Compound	Space group	System	Theory	Remark	Energy relative to the most stable terrace site [eV]
titanium mononitride	Fm3̄m	Cu adatom on the (100) surface, unreconstructed, with the step along [010], on the vicinal (501) surface with terraces 10.5 Å wide, one Cu per 8.4 Å of step, with Cu at the step, bonded to 1 N of the step's edge, 1 N of the step's foot, 1 Ti beneath the surface and 2 Ti of the step's edge	RPBE on rescaled PBEsol geometries	not checked against measurements	-0.84